Calculated properties

HSE06 run on LaxY1−xScO3 (x = 0.5) (Pnma, #62), random solid solution finished: theoretical band gap with spin-orbit coupling = 6.00 eV, theoretical gap bowing = 0.30 eV
HSE06 run on trigonal Sr3CrTi2O9(10-10) surface (P-3m1, #164), outermost layer half a layer of O, subsurface SrTiO, from the bulk band edges finished: electron affinity = 5.3 eV
HSE06 run on Si, Au-C pair (Au(Si)–C(Si)) finished: binding energy (positive if they attract) (Fermi level at the valence band's top) = 0.51 eV, binding energy (positive if they attract) (Fermi level at mid-gap) = 0.44 eV, binding energy (positive if they attract) (Fermi level at the conduction band's bottom) = 0.52 eV, binding energy (positive if they attract) (between neutral defects) = 0.44 eV
r²SCAN run on orthorhombic MnCo5Al6(001) surface (Cmmm, #65), outermost layer half a layer of MnCo2, subsurface 3 Al finished: moment within spheres of topmost atoms (Mn) = 4.27 μB, moment within spheres of topmost atoms (Co) = 1.18 μB
HSE06 run on tetragonal Ba5Bi3O(001) surface (I4/mcm, #140), outermost layer 1.5 Ba (out of 2 Ba), subsurface BiO, from the bulk band edges finished: electron affinity = 2.2 eV
r²SCAN run on pyrite-type SiP2 (Pa-3), (110) surface, ending in P over Si2P2 finished: outer atoms move out from slab middle (P) = 0.17 Å
r²SCAN run on monoclinic Cu2Al2SeS3(20-1) surface (C2, #5), outermost layer Cu, subsurface S, from the bulk band edges finished: electron affinity = 3.3 eV
r2SCAN with HSE06 band edges run on Li2MgBr4 (Cmmm), Al on Mg's site (remark: further charges may be stable) finished: transition level above valence band (+1/-1) = 4.27 eV, transition level below conduction band (+1/-1) = 1.53 eV
r2SCAN+U run on double perovskite Bi2NiMnO6(010) surface (P21/c, #14), outermost layer O, subsurface O, from the bulk band edges finished: ionization energy = 5.8 eV
r2SCAN+rVV10 run on antiperovskite La3AlN(110) surface (Pm-3m, #221), outermost layer half a layer of La, subsurface LaAlN finished: work function = 2.3 eV
r2SCAN+rVV10 with HSE06 band edges run on SnGeS3 (P21/c), S on Ge's site, in the growth that favours it most finished: formation energy with Fermi level at valence band top (charge +2) = 1.92 eV, formation energy with Fermi level at valence band top (charge +1) = 2.63 eV, formation energy with Fermi level at valence band top (charge 0) = 3.07 eV, formation energy with Fermi level at valence band top (charge -1) = 3.74 eV, formation energy with Fermi level at valence band top (charge -2) = 4.58 eV
r2SCAN with HSE06 band edges run on Gd2S3-type Y2O3, Y interstitial, under the most favorable growth conditions for the defect (remark: further charges may be stable) finished: formation energy with Fermi level at valence band top (charge +3) = -5.13 eV
r2SCAN with HSE06 band edges run on orthorhombic BaCuScS3 (Cmcm, #63), antisite Ba on the Cu sublattice, under the most favorable growth conditions for the defect finished: formation energy with Fermi level at valence band top (charge +1) = 4.55 eV, formation energy with Fermi level at valence band top (charge 0) = 6.29 eV
HSE06 run on A-type La2O3, O interstitial finished: transition level above valence band (0/-2) = 2.29 eV, transition level below conduction band (0/-2) = 3.01 eV
HSE06 run on Cu4TiTe4 (I-42m), (112) surface, ending in Cu over 2 Cu, Cu and 4 Te, from the bulk band edges finished: electron affinity = 4.0 eV
HSE06 run on orthorhombic PbS (Cmcm, #63), S vacancy (remark: further charges may be stable) finished: transition level above valence band (+2/0) = 1.06 eV, transition level below conduction band (+2/0) = 0.55 eV
r2SCAN with HSE06 band edges run on Sr2CaMoO6 (P21/c), Mo vacancy finished: transition level above valence band (-4/-6) = 3.17 eV, transition level below conduction band (-4/-6) = 0.62 eV
r²SCAN run on cubic CrIr3(110) surface (Pm-3m, #221), outermost layer half a layer of Ir, subsurface CrIr finished: outer atoms move out from slab middle (Ir) = -0.15 Å
r2SCAN+rVV10 run on tetragonal MgHg4Te5(001) surface (I-4m2, #119), outermost layer half a layer of Hg, subsurface Te, Hg, Te, Hg, Te and Mg, from the bulk band edges finished: electron affinity = 4.9 eV
PBE0 run on monoclinic InGaZnO4 (P2/m, #10), Hf-Li pair (Hf(In)–Li(Zn)), ordered arrangement of the alloy atoms finished: binding energy (positive if they attract) (Hf_In(+1) + Li_Zn(+1) → Hf_In–Li_Zn(+2)) = -0.03 eV, binding energy (positive if they attract) (Hf_In(+1) + Li_Zn(0) → Hf_In–Li_Zn(+1)) = 0.11 eV, binding energy (positive if they attract) (Hf_In(+1) + Li_Zn(-1) → Hf_In–Li_Zn(0)) = 0.48 eV
r2SCAN on a learned potential's paths run on CaLa2B10O19 (C2), Ca migration by the vacancy mechanism, charge: 2, path: the easiest finished: migration barrier = 3.30 eV
HSE06 run on tetragonal In3AlSb4(110) surface (I-42m, #121), outermost layer Sb, subsurface 2 In, from the bulk band edges finished: ionization energy = 4.9 eV
r2SCAN with HSE06 band edges run on In6S7 (P21/m), Cl on S's site, site 2e at 0.83 0.25 0.97, in the growth that favours it most finished: formation energy with Fermi level in mid gap = 0.26 eV
r²SCAN run on monoclinic Pt6B(010) surface (C2/c, #15), outermost layer half a layer of Pt, subsurface 2 Pt finished: surface energy = 1.8 J/m2